Computed values

Q: What does RPBE give for adsorbed H₂S on clean RuO₂(110) (undissociated, 0.85 molecules/nm²) (remark: the slab's magnetism is unchecked; at best metastable, as a reacted form is lower in r2SCAN+rVV10)?
A: The shortest bond length between an S atom of the adsorbate and an Ru atom of the surface is 2.50 Å.

Q: What does DFT-r2SCAN give for an In atom (bonded to 5 O; 3.78 Å from the defect) at an O vacancy (charge 0; the missing O was bonded to 1 In and 3 Zn; nearest metals In at 1.7 Å, Zn at 2.0 Å, Zn at 2.3 Å, Zn at 2.5 Å and Zn at 3.4 Å) in amorphous multicomponent oxide with In, Ga and Zn cations in a mole ratio of 3:1:2 (remark: such values missed their lab check, which had only other elements; a learned potential made the glass; it may ionize in a larger cell)?
A: The ¹¹⁵In NQCC (C_Q) is 165 MHz and the EFG asymmetry parameter η is 0.53.

Task: estimate the one-shot HSE06 on r2SCAN+rVV10 orbitals and geometries result for a free-standing (100) film of 8 cation layers cut from tetragonal (P42/nmc) HfO2 (indexed on a 3.6 × 3.6 × 5.2 Å cell, with 4 H2O taken up on each face per 37 Å² cell) (remark: this method missed its lab check; it may have no barrier to the lower form; some molecules are loosely bound and turn easily; sensitive to the arrangement of H; only metastable; the k-mesh can miss a band edge).
Answer: bulk-referenced ionization potential on the side with the higher vacuum level 8.06 eV and IE from the bulk valence band edge (lower-E_vac face) 7.48 eV

Task: estimate the transition-state theory on r2SCAN+rVV10 result for the reaction O-H* + MoCl5 → O-MoCl4* + HCl at a full inhibitor layer of trimethoxy(propyl)silane (bound by Si(nPr)(OMe)3 + H* → SiC5H13O2* + CH4O; 2.8 per nm²) on OH-terminated amorphous SiO₂ (4.1 OH nm⁻²) (cell footprint 1.45 nm², gas pressure set to 10 Pa) (remark: not checked against measurements; a higher saddle may lie on the way; one patch of a glass that a learned potential made; the slab has a lower form; with estimated vibrations).
Answer: log10 of the net rate per site in s⁻¹ at 250 °C, for this reaction in the absence of competing ones -24.5, log10 of the net rate per site in s⁻¹ at 400 °C, for this reaction in the absence of competing ones -19.2 and log10 of the net rate per site in s⁻¹ at 550 °C, for this reaction in the absence of competing ones -15.8

Q: What does DFT-r2SCAN give for an In atom (bonded to 5 O and 1 H; to 5 O without the defect; 2.34 Å from the defect) at an O vacancy holding one H (charge +1; as H on metal; the missing O was bonded to 3 In; nearest metals In at 2.3 Å, In at 2.7 Å, In at 2.8 Å, In at 2.8 Å and In at 3.6 Å) in a-In₂O₃ (remark: such values missed their lab check, which had only other elements; a learned potential made the glass)?
A: The ¹¹⁵In NQCC (C_Q) is 215 MHz and the EFG asymmetry parameter η is 0.66.

Task: estimate the DD-PBE0 result for H_i in a-In-Ga-Zn-O (In:Ga:Zn = 2:3:1) (174-atom model no. 4, E_F = E_CBM, chemical potential from ½H₂) (remark: a learned potential made the glass; not checked against measurements; includes a lasting rearrangement of the glass).
Answer: minimum formation energy across sites in the -1 charge state (O–H configuration with two electrons trapped nearby) -0.37 eV

Q: What does B2GP-PLYP-D3(BJ)//ωB97X-D3(BJ) give for the gas-phase ion-pair formation e⁻ + APTES → CH3CH2OSi(O)(OCH2CH3)CH2CH2CH2NH2⁺ (rearranged) + C2H5⁻ + e⁻ (parent molecule: (3-aminopropyl)triethoxysilane) (remark: not checked against measurements)?
A: The thermochemical threshold at 0 K is 8.21 eV.

Q: What does DFT-HSE06 give for Mg substituting for Sr (Mg_Sr) in cubic perovskite strontium titanate?
A: The shortest Mg–O bond length, q = +2 is 2.15 Å, the distance of the Mg atom from the lattice site, charge +2 is 0.53 Å, the shortest Mg–O bond length, q = 0 is 2.05 Å and the distance of the Mg atom from the lattice site, charge 0 is 0.88 Å.

Q: What does harmonic transition-state theory on optB88-vdW//rev-vdW-DF2 give for the reaction acac* + H2O* → Hacac* + OH* on Rh(211) (Hacac: acetylacetone (enol), acac: acetylacetonate) (remark: the same calculation in rev-vdW-DF2 missed its lab check on barriers)?
A: The base-10 logarithm of the per-site forward rate constant in s⁻¹ at 200 °C and unit coverages is 10.0, the base-10 logarithm of the per-site forward rate constant in s⁻¹ at 300 °C and unit coverages is 10.3, the base-10 logarithm of the per-site forward rate constant in s⁻¹ at 400 °C and unit coverages is 10.5 and the log10 of the site-normalized backward rate constant in s⁻¹ at unit coverages, 300 °C is 10.3.

Q: What does HSE06 (relaxed in HSE06) + transition-state theory with r2SCAN prefactors give for (H₂)_i in amorphous In–Ga–Zn–O (In:Ga:Zn = 1:1:2) (average over sites adjacent to voids) (remark: a learned potential made the glass; not checked against measurements)?
A: The log10 of the hop frequency (s⁻¹) of H₂ over its lowest migration barrier at 100 °C, q = 0 is 0.0, the log10 of the hop frequency (s⁻¹) of H₂ over its lowest migration barrier at 250 °C, q = 0 is 3.5 and the log10 of the hop frequency (s⁻¹) of H₂ over its lowest migration barrier at 400 °C, q = 0 is 5.5.

Task: estimate the RPBE ΔSCF on r2SCAN+rVV10 geometries result for an N atom (bonded to C and N) of gaseous 1,2,4-triazole (one molecule in free space).
Answer: binding energy E_b of the nitrogen 1s level with respect to the vacuum level on a scale anchored to one measured peak 405.70 eV and N 1s chemical shift referenced to the nitrogen atom bonded to 3 H in the free NH₃ molecule 0.18 eV

Task: estimate the r2SCAN+rVV10//rev-vdW-DF2 result for an adlayer of IrCp on Ir(111) (1.03 nm² cell) (remark: not checked against measurements; a forced packing, past saturation).
Answer: mean reaction energy per adsorbate for forming the adlayer from Ir(s), CH₄(g) and H₂(g), at 4.8 nm⁻² 6.48 eV

Task: estimate the DFT-r2SCAN result for Ni on Al's site in Al3Nb in I4/mmm (the 2b Al site, D022 structure) (remark: it's magnetic in only some functionals).
Answer: relaxation volume in a 256-site supercell -2.5 Å3, nearest defect atom–Nb distance 2.73 Å, Bader charge of the Ni defect atom -0.79 e and μ_Ni of the defect atom (local, > 0 if aligned with the cell moment) 0.56 Bohr magnetons

Q: What does r2SCAN+rVV10 give for As on Se's site in free-standing monolayer 2H-WSe2 (remark: depends on the cell's size; a carrier spreads over the cell; a lower bound, as the guest's own compounds aren't counted; not checked against measurements)?
A: The formation enthalpy of the neutral defect in the W-rich limit, with the As chemical potential set by solid As is 0.93 eV and the formation enthalpy of the neutral defect in the Se-rich limit, with the As chemical potential set by solid As is 1.74 eV.

Q: What does ωB97X-D3(BJ) give for gaseous RhF(OH)⁺ (triplet, cation of: fluoro(hydroxo)rhodium)?
A: The Rh-F internuclear distance is 1.774 Å, the Rh-O internuclear distance is 1.773 Å and the F–Rh–O valence angle is 180 deg.

Q: What does LAK on r2SCAN geometries give for a Ga atom (bonded to 4 O; 2.89 Å from the defect) at an O vacancy (charge +2; the missing O was bonded to 2 In, 1 Ga and 1 Zn; nearest metals In at 2.3 Å, In at 2.3 Å, Zn at 2.5 Å, Ga at 2.9 Å and Ga at 3.2 Å) in a-InGaZnO₄ (remark: such values missed their lab check; a learned potential made the glass)?
A: The nuclear quadrupole coupling constant C_Q of ⁷¹Ga is 28.4 MHz.